DFT results

Task: estimate the hybrid DFT (HSE06) result for CuHgFeS3 in C2.
Answer: theoretical band gap 1.3 eV

Task: estimate the r2SCAN+U result for FeF3 in Cmcm.
Answer: theoretical band gap 3.7 eV